r2SCAN run on Au-doped Pt at 900 K finished: most negative segregation energy = -0.383 eV, solute relaxation volume = 1.98 Å3